formula; space group; case; theory; remark; dilute-limit defect resistivity per at.% of excess Ti, compensated by Ti antisites on the Al 2b sublattice [uOhm cm]
Al2Ti; Cmmm; with lattice parameters ordered a < b; PBEsol + defect scattering theory; "not checked against measurements; it's magnetic in only some functionals"; 32.7